DFT results

At the ωB97M-V/SMD//B3LYP-D4 level, the second transition state for hydrolysis of the In–P bond in the InP cluster model In(OH)2(H2O)-PH2 in water (2 further explicit waters, in pure water, hydrolysis; at this point: In-P breaks) shows a Wiberg bond order (WBO) of the indium–phosphorus bond to the leaving group of 0.16.